DFT results

NiAl (CsCl prototype), Σ3 (111)[1-10] symmetric tilt grain boundary, Mn on Ni site, one solute atom per 0.57 nm²; RPBE (remark: not checked against measurements); energy of the solute at its most stable segregation site minus that on a substitutional site in bulk NiAl -0.30 eV